Calculated properties

monoclinic IGZO (space group P2/m), (v_Zn–v_Zn) defect complex, Ga and Zn ordered in rows, charge -1, spin 1/2, about C1 symmetry, nucleus: In with 5 O at 2.09 to 2.18 Å, 3.23 Å from the atom with the most spin | r2SCAN on HSE06 geometries | ¹¹⁵In nuclear quadrupole coupling constant: 259 MHz | spin-up minus spin-down electron count in the atom's Voronoi cell: 0.002 electrons
cubic indium(III) oxide, (H_i–F_i) defect complex, charge +1, spin 1/2, about C1 symmetry, nucleus: In with 6 O at 2.09 to 2.24 Å, 2.24 Å from the atom with the most spin | r2SCAN on HSE06 geometries (remark: the defect's images may have set the spin's place) | ¹¹⁵In nuclear quadrupole coupling constant: 190 MHz | spin-up minus spin-down electron count in the atom's Voronoi cell: -0.004 electrons